formula, space group, case, functional, longest distance from Zn to its first shell of neighbours [Å], mean transverse strain [%]
ZnGeN2, No. 14, +1% axial strain in the [100] direction, GGA-PBE, 2.114, -0.238